Calculated properties

the reaction Mo(N(CH3)2)4* → Mo(N(CH3)2)3* + N(CH3)2* on Mo(110) precovered with 3.4 N(CH3)2 per nm², 1.75 nm² cell / rev-vdW-DF2 / Mo-N bond length in the transition state (breaking bond): 2.87 Å / abs(ν_imag) at the TS, rigid slab: 140 cm^-1 / net charge on the adsorbate at the saddle point (Bader partitioning): -1.04 e / ΔE_ZPE‡ for the forward reaction: -0.02 eV
the reaction MoO(NH3)* → MoO* + NH3* on Mo/N-terminated β-Mo2N(001) / rev-vdW-DF2 / Mo-N bond length in the transition state (breaking bond): 3.68 Å / abs(ν_imag) at the TS, rigid slab: 255 cm^-1 / net charge on the adsorbate at the saddle point (Bader partitioning): -0.49 e / ΔE_ZPE‡ for the forward reaction: -0.06 eV